Calculated properties

r2SCAN+rVV10 run on a (111) superlattice of perovskite SrZrO3 and BaZrO3, 1 and 1 cation planes in turn, stress-free, space group Pmn21 (remark: not checked against measurements) finished: mean bond length of Sr = 2.749 Å, shortest bond of Sr = 2.577 Å, effective coordination number of Sr = 8.5, largest displacement of Sr from its ideal site = 0.14 Å, mean bond length of Ba = 2.885 Å, shortest bond of Ba = 2.675 Å